Compound & Space group & Case & Functional & Result \\
\hline
Ta3W2C5 & Immm & (010) surface, 8.8 Å film & HSE06 & density of states within about 0.2 eV of the Fermi level 0.251 states/eV per atom \\
GaMgAs & C2, monoclinic & - & rVV10 & density of states within about 0.2 eV of the Fermi level 0.039 states/eV per atom \\
SnTaS4 & P2_1/m, monoclinic & 2D slab, 2L & MVS & density of states within about 0.2 eV of the Fermi level 0.214 states/eV per atom \\
Ir4TiSc3 & P4/mmm, tetragonal & (110) face, 10.9 Å thick layer & r2SCAN & density of states within about 0.2 eV of the Fermi level 0.639 states/eV per atom \\
CuNi2 & I4_1/amd, tetragonal & (001) face, 5.2 Å thick layer & r2SCAN & density of states within about 0.2 eV of the Fermi level 1.015 states/eV per atom; spin polarisation near the Fermi level -73.13 %; largest spin moment on one atom 0.751 μB \\
TiRb2F5 & Immm, orthorhombic & (010) face, 12.6 Å thick layer & optB88-vdW & density of states within about 0.2 eV of the Fermi level 0.388 states/eV per atom; spin polarisation near the Fermi level 94.04 %; largest spin moment on one atom 1.016 μB \\
Y2SiS & I4_1/amd, tetragonal & - & LDA & density of states within about 0.2 eV of the Fermi level 0.235 states/eV per atom \\
ZnNiRhV & P4mm, tetragonal & (110) face, 5.7 Å thick layer & PBEsol & density of states within about 0.2 eV of the Fermi level 0.897 states/eV per atom \\